Task: estimate the DFT (PBEsol) result for M-terbium orthotantalate.
Answer: minimum interatomic distance 1.864 Å